elementary step BH₂I* + * → BH₂* + I* on Mo(321)
functional: optB88-vdW//rev-vdW-DF2
remark: the same calculation in rev-vdW-DF2 missed its lab check; no saddle was found on the path
energy of the highest point on the proposed path relative to the adsorbed reactant: 0.00 eV
peak energy of the proposed reaction pathway with respect to the gaseous reactant: -3.18 eV